Computed values

When a Ga atom (with a share of the trapped electrons; neighbours O at 1.83, 1.86 and 1.87 Å; nearest metal In at 2.75 Å; 1.43 Å from the defect) at an O vacancy holding one H (charge -1; as H on metal; the missing O was bonded to 1 In, 1 Ga and 1 Zn; nearest metals Ga at 1.4 Å, In at 1.7 Å, Zn at 2.2 Å, Zn at 3.3 Å and In at 3.5 Å) in amorphous form of InGaZnO4 is calculated with HSE06 ΔSCF on r2SCAN geometries (remark: not checked against measurements; a learned potential made the glass; metals trap two of the electrons, and in HSE06 such forms are almost never as stable as charge +1; without the cell's charged background, about 0.2 eV higher per unit of positive charge), the Ga 2p core-level binding energy shift relative to the Ga average in the defect-free film is -0.53 eV.
We ran ωB97M-V//ωB97X-D3(BJ) on the gas-phase dissociation MoCl(OEt)⁺ → Mo(OEt) + Cl⁺ (remark: not checked against measurements) and found that its E_diss at 0 K is 10.01 eV.
We ran rev-vdW-DF2 on the reaction cyclo[C(CH2CH3)CH2CHCHCHCH]* → PhEt* + H* on Ru(10-15) (PhEt: ethylbenzene) and found that its C-H bond length in the transition state (breaking bond) is 1.25 angstrom, its absolute value of the transition-state imaginary frequency, frozen slab is 121 cm⁻¹, its transition-state net Bader charge of the adsorbate is -0.25 e and its zero-point energy contribution to the forward activation barrier is -0.11 eV.
We ran rev-vdW-DF2//r2SCAN+rVV10 on SiH2(NEt2)2 adsorbed on fluorinated monoclinic ZrO2(-111), with 18.0 F per nm² (molecular adsorption, coverage 0.75 nm⁻²) (remark: not checked against measurements; the surface is metastable, as it has a lower form; a bond of the surface opens) and found that its adsorption energy (negative if bound) is -0.88 eV.
When SiH3SiH2SiH2 adsorbed on the Ti-precovered Si-terminated C54-TiSi2(111) surface (17.6 Ti/nm²) (lateral cell area: 1.36 nm²) is calculated with rev-vdW-DF2 (remark: the program warned about an electronic state; an adsorbed state may be short-lived), the minimum bond length from adsorbed-species silicon to surface titanium is 2.54 angstrom, the minimum bond length from adsorbed-species hydrogen to surface titanium is 1.95 angstrom, the r_max(Si–H), adsorbate-internal bonds is 1.63 angstrom and the r_max(Si–Si), adsorbate-internal bonds is 2.36 angstrom.
We ran r²SCAN on a freestanding NW (wire axis ∥ [0001], D = 1 nm) of osmium (Os) (P63/mmc) (24 atoms per unit cell) (remark: this method missed its lab check on elements' work functions; magnetic here, unlike the bulk, perhaps spuriously) and found that its work function Φ is 4.94 eV.
When gaseous AlMe(NHtBu) (name: (tert-butylamido)(methyl)aluminium) is calculated with binary-encounter-Bethe (BEB) theory on Hartree-Fock orbitals with an ωB97M-V threshold (remark: not checked against measurements), the maximum total electron ionization cross section σ_max is 19.1 Å² and the electron energy at the ionization cross section maximum is 70 eV.
When the aqueous cleavage of the Si-N bond of SiF3-NHSiH3 (a cluster model of silicon nitride) by OH⁻ (3 further explicit waters, etchant at 1 mol/L, associative path) is calculated with r2SCAN-D4/SMD//B3LYP-D4 (remark: this method missed its lab check; the change with temperature is unreliable; ωB97M-V's Si-N barriers are far below those from measured etch rates), the log10 of the Eyring rate constant per bond (s⁻¹) at 80 °C and 1 M etchant is 5.5.